First-principles data

transition-state theory on optB88-vdW//r2SCAN+rVV10 (no better than guessing on published processes) run on pristine Ru(0001) compared to β-Si3N4(0001) bearing OH (6.0 nm⁻²) and NH (6.0 nm⁻²), initial uptake of bis(acetylacetonato)dicarbonylruthenium with no inhibitor, precursor at 10 Pa (remark: r2SCAN+rVV10 missed its lab check on sticking probabilities; first steps on ideal surfaces, not a film's selectivity; the slab has a lower form; this approach missed its lab check on selectivity; uptake on Ru(0001) may be too high; uptake on hydroxylated Si3N4 may be too low) finished: lg of the uptake rate on Ru(0001) relative to that on hydroxylated Si3N4, at 150 °C = 8.9, lg of the uptake rate on Ru(0001) relative to that on hydroxylated Si3N4, at 250 °C = 7.8, lg of the uptake rate on Ru(0001) relative to that on hydroxylated Si3N4, at 350 °C = 7.5